DFT results

DFT (LDA) run on trigonal V₂Fe(112̄0) in #164, film 8.1 angstroms in thickness finished: work function = 4.98 eV
vdW-DF2 run on monoclinic Pd₃Au₈ in #12, neutral native Au interstitial, 33-atom supercell finished: density of states within about 0.4 eV of the Fermi level = 0.327 states/eV per atom